{"compound": "SrB2O3(OH)2", "space_group": "P21/c", "method": "r²SCAN+rVV10", "calculated energy band gap [eV]": 6.19}
{"compound": "Ge3As6S", "space_group": "#12", "method": "r²SCAN+rVV10", "calculated energy band gap [eV]": 0.50}
{"compound": "Zn3MoO6", "space_group": "#157", "method": "HSE06", "calculated energy band gap [eV]": 4.28}
{"compound": "Bi2Te2O7", "space_group": "C2/m", "method": "HSE06", "calculated energy band gap [eV]": 3.65}
{"compound": "BaFeSi4O10", "space_group": "#130", "method": "r²SCAN+U", "calculated energy band gap [eV]": 3.62}
{"compound": "Na2CdSiO4", "space_group": "Pc", "method": "HSE06", "calculated energy band gap [eV]": 4.19}
{"compound": "AuF4", "space_group": "#43", "method": "HSE06", "calculated energy band gap [eV]": 1.98}
{"compound": "YSnRuO6", "space_group": "P-31c", "method": "HSE06", "calculated energy band gap [eV]": 2.53}